indium arsenide (InAs), uniaxially strained by +1.5% along [111]; GFN1-xTB (tight binding); energy relative to the unstrained structure: 1.003 meV per atom; uniaxial stress σ (positive in tension): 0.796 GPa
NaLi2Sc3N3Cl3 (Cm, monoclinic), -1.2% equibiaxial strain in (010); r2SCAN+rVV10; energy relative to the unstrained structure: 2.003 meV per atom; mean in-plane stress σ∥ (positive = tensile): -1.855 GPa
In2AlAs2Sb (Imm2), +2.4% biaxial strain in the (010) plane; PBEsol; energy relative to the unstrained structure: 10.05 meV per atom; mean in-plane stress σ∥ (positive = tensile): 2.413 GPa
ZrCuSi2 (P4/nmm, tetragonal), -1% equibiaxial strain in (001); PET-MAD-S 1.6 (machine-learned potential); energy relative to the unstrained structure: 2.196 meV per atom; mean in-plane stress σ∥ (positive = tensile): -2.334 GPa
NbRuCoAl (P4mm, tetragonal), under biaxial strain of -2.4% in the (001) plane, other dimensions fixed; SevenNet-0 (machine-learned potential) (remark: doubtful: it relaxed to a cell whose proportions differ from the given one's by over 8%); energy relative to the unstrained structure: 24.20 meV per atom; mean in-plane stress σ∥ (positive = tensile): -12.68 GPa
Mg2SnSiN4 (I-4), +2% biaxial strain in the (001) plane; PET-OMAD-S+D3(BJ) (machine-learned potential); energy relative to the unstrained structure: 3.141 meV per atom; mean in-plane stress σ∥ (positive = tensile): 2.190 GPa
strontium titanate (SrTiO3) (Imma, orthorhombic), uniaxially strained by -1.5% along [100]; PBEsol; energy relative to the unstrained structure: 2.550 meV per atom; uniaxial stress σ (positive in tension): -4.338 GPa
Sn2PI (Pmc21, orthorhombic), -0.75% equibiaxial strain in (100); r2SCAN+rVV10 (remark: doubtful: it includes the strain energy of another functional's geometry); energy relative to the unstrained structure: 0.495 meV per atom
Ga4TeSe3 (P3m1, trigonal), -0.5% equibiaxial strain in (0001); PET-OMat-S+D3(BJ) (machine-learned potential); energy relative to the unstrained structure: 0.420 meV per atom; mean in-plane stress σ∥ (positive = tensile): -0.525 GPa
Ba2SrTi3O9 (Cm, monoclinic), -0.5% equibiaxial strain in (001); rigid-ion Morse (force field) (remark: doubtful); energy relative to the unstrained structure: 0.751 meV per atom; mean in-plane stress σ∥ (positive = tensile): -1.934 GPa
GaAl6P7 (R3m, rhombohedral), uniaxially strained by +3% along [1-100]; PBEsol; energy relative to the unstrained structure: 7.042 meV per atom; uniaxial stress σ (positive in tension): 3.740 GPa
NiFe (R-3m), +1.5% biaxial strain in the (0001) plane; SevenNet-0 (machine-learned potential); energy relative to the unstrained structure: 5.121 meV per atom; mean in-plane stress σ∥ (positive = tensile): 4.634 GPa
lithium hexafluorostannate (Li2SnF6) (P-31m, trigonal), uniaxially strained by +1% along [11-20]; SevenNet-0 (machine-learned potential); energy relative to the unstrained structure: 0.258 meV per atom; uniaxial stress σ (positive in tension): 0.724 GPa
anatase titanium dioxide, -1% equibiaxial strain in (001); GFN1-xTB (tight binding); energy relative to the unstrained structure: 1.400 meV per atom; mean in-plane stress σ∥ (positive = tensile): -2.186 GPa
magnesium germanium nitride (MgGeN2) (R-3m, rhombohedral), +1% equibiaxial strain in (0001); MACE-MPA-0+D3(BJ) (machine-learned potential); energy relative to the unstrained structure: 3.143 meV per atom; mean in-plane stress σ∥ (positive = tensile): 5.113 GPa
Mg3CTe (Pm-3m), -1.2% biaxial strain in the (001) plane; r2SCAN; energy relative to the unstrained structure: 2.506 meV per atom; mean in-plane stress σ∥ (positive = tensile): -1.897 GPa
boron nitride (BN), two-dimensional structure, biaxial in-plane strain ε = -1%; GFN1-xTB (tight binding); energy relative to the unstrained structure: 6.409 meV per atom; average in-plane stress (tensile positive): -3.880 N/m
wurtzite indium antimonide (P63mc, hexagonal), +3.6% equibiaxial strain in (11-20); PBE; energy relative to the unstrained structure: 19.09 meV per atom; mean in-plane stress σ∥ (positive = tensile): 2.507 GPa
Ba6SiGeO10 (I-42m, tetragonal), +0.5% equibiaxial strain in (110); PBEsol; energy relative to the unstrained structure: 0.295 meV per atom; mean in-plane stress σ∥ (positive = tensile): 0.720 GPa
AgAu2 (Immm, orthorhombic), -4.5% equibiaxial strain in (001); PET-OMat-S (machine-learned potential); energy relative to the unstrained structure: 26.09 meV per atom; mean in-plane stress σ∥ (positive = tensile): -4.864 GPa
Al4PAs3 (Pmm2), -2.4% biaxial strain in the (001) plane, other dimensions held; GFN1-xTB (tight binding); energy relative to the unstrained structure: 12.36 meV per atom; mean in-plane stress σ∥ (positive = tensile): -4.081 GPa
GeBi2Sb2Se7 (P3m1, trigonal), +4.5% shear deformation between [1-100] and [0001]; rev-vdW-DF2; energy relative to the unstrained structure: 5.321 meV per atom; shear stress component: 1.424 GPa
Cs2O (R-3m), +4.5% shear strain between [0001] and [1-100]; PBE; energy relative to the unstrained structure: 0.048 meV per atom; shear stress component: 0.008 GPa
GeSb2Te4 (R-3m), +1% biaxial strain in the (0001) plane; MACE-MPA-0 (machine-learned potential); energy relative to the unstrained structure: 0.796 meV per atom; mean in-plane stress σ∥ (positive = tensile): 0.403 GPa
Ti2Fe4SnC (P4/mmm), -2.4% biaxial strain in the (100) plane; PET-OMat-S (machine-learned potential); energy relative to the unstrained structure: 14.07 meV per atom; mean in-plane stress σ∥ (positive = tensile): -8.473 GPa
Al7PAs6 (Imm2, orthorhombic), +1% equibiaxial strain in (001); GFN1-xTB (tight binding); energy relative to the unstrained structure: 1.033 meV per atom; mean in-plane stress σ∥ (positive = tensile): 0.756 GPa
tantalum pentoxide (Ta2O5) (Pbam, orthorhombic), +2.25% shear deformation between [010] and [100]; PBEsol; energy relative to the unstrained structure: 0.826 meV per atom; shear stress component: 0.672 GPa
Ti2Ni2GeSi3 (Pm, monoclinic), uniaxially strained by -1% along [100]; MACE-MPA-0 (machine-learned potential); energy relative to the unstrained structure: 0.527 meV per atom; uniaxial stress σ (positive in tension): -1.194 GPa
AuAg9In2 (Cmmm), +1.6% uniaxial strain along [100], other dimensions held; PET-MAD-S 1.6 (machine-learned potential); energy relative to the unstrained structure: 1.630 meV per atom; uniaxial stress σ (positive in tension): 1.746 GPa
PbCdSSe (R3m), +1% uniaxial strain along [0001]; revTPSS; energy relative to the unstrained structure: 0.393 meV per atom; uniaxial stress σ (positive in tension): 0.524 GPa
InGa2N3 (Cm, monoclinic), -1% equibiaxial strain in (100); SevenNet-0 (machine-learned potential); energy relative to the unstrained structure: 2.139 meV per atom; mean in-plane stress σ∥ (positive = tensile): -2.636 GPa
Sr2NbTiO6 (P4/mmm), -3% biaxial strain in the (110) plane; PET-OMAD-S (machine-learned potential); energy relative to the unstrained structure: 25.16 meV per atom; mean in-plane stress σ∥ (positive = tensile): -11.29 GPa